Calculated properties

formula; symmetry; theory; average bond length from Ti to its 4 closest atoms [Å]
monoclinic Ag2TiS3 (silver titanium sulfide); Cc, monoclinic; hybrid DFT (HSE06); 2.280
monoclinic WTi2O6 (tungsten titanium oxide); C2, monoclinic; DFT-PBEsol; 1.839